First-principles data

1. zincblende CdTe, Cd-site vacancy, charge -2, atom: Te with 3 Cd at 2.78 Å, 2.6 Å from the defect: HSE06 ΔSCF on r²SCAN geometries (remark: such values missed their lab check, which had only other elements) core-level Te 3d binding-energy shift (relative to the perfect crystal) -1.00 eV